Q: What does r²SCAN give for Ti₈CN₄ [P-4m2]?
A: The net spin moment is 0.00 μB/atom.

Q: What does r²SCAN+rVV10 give for Sr₂SiS₄ [Fddd]?
A: The net spin moment is 0.00 μB/atom.

Q: What does r²SCAN+rVV10 give for PbSn₃Ge₂Te₆ [P3m1]?
A: The net spin moment is 0.00 μB/atom.

Q: What does r²SCAN+U give for KTlTi₂V₂O₁₀ [Pna2₁]?
A: The net spin moment is 0.00 μB/atom.

Q: What does r²SCAN give for MgSnP2 [P-4m2]?
A: The net spin moment is 0.00 μB/atom.

Task: estimate the r²SCAN+rVV10 result for CH [P63/mmc].
Answer: net spin moment 0.00 μB/atom

Q: What does r²SCAN+rVV10 give for BiSbS₃ [Pnma]?
A: The net spin moment is 0.00 μB/atom.

Q: What does r²SCAN+rVV10 give for ZnSiS3 [C2221]?
A: The net spin moment is 0.00 μB/atom.

Task: estimate the r²SCAN+rVV10 result for Hg₂PtSnSe₄ [I-4].
Answer: net spin moment 0.00 μB/atom

Q: What does r²SCAN give for Ca4ZrN3 [R-3m]?
A: The net spin moment is 0.00 μB/atom.

Q: What does r²SCAN give for BN [P4₂/mmc]?
A: The net spin moment is 0.00 μB/atom.

Q: What does r²SCAN+rVV10 give for Sc₂Mg₂O [Fd-3m]?
A: The net spin moment is 0.00 μB/atom.